{"compound": "CoCu2", "space_group": "P-6m2, #187", "system": "(11-20) face, 7.4 Å film", "method": "DFT (PBEsol)", "remark": "doubtful", "spin polarisation in the vicinity of the Fermi level [%]": -55.16}
{"compound": "CaCo3B2", "space_group": "P6/mmm", "method": "TM", "N(E) within ~0.4 eV of EF [states/eV per atom]": 0.428}
{"compound": "PtAu15", "space_group": "P-6m2, #187", "system": "Zn dopant on an Au site (site 2 of 5), 6.67% Zn", "method": "r2SCAN+SOC", "N(E) within ~0.4 eV of EF [states/eV per atom]": 0.318}
{"compound": "WSiGe", "space_group": "Amm2", "method": "r2SCAN meta-GGA", "remark": "doubtful: the cell and its end members may not have kept one structure", "WSi2–WGe2 mixing energy (Cmcm endmembers as reference) [meV/atom]": 31.14}
{"compound": "Nb2Fe", "space_group": "I4/mmm", "method": "HSE06 hybrid DFT", "remark": "doubtful: it includes the strain energy of another functional's geometry", "E_f [eV per atom]": 0.09}
{"compound": "V4SnC2Se", "space_group": "P-6m2, #187", "system": "(11-20) face, 7.7 Å film", "method": "SevenNet-l3i5 (machine-learned potential)", "surface formation energy [J m-2]": 1.76}
{"compound": "Hg2Zn3SeTe4", "space_group": "R3m", "method": "DFT (PBEsol)", "lowest optical-branch frequency at the BZ center (negative for an imaginary mode) [1/cm]": 19.16}
{"compound": "Ge3C2", "space_group": "Imm2", "method": "r2SCAN+D3(BJ)-ATM+SOC", "N(E) within ~0.4 eV of EF [states/eV per atom]": 0.050}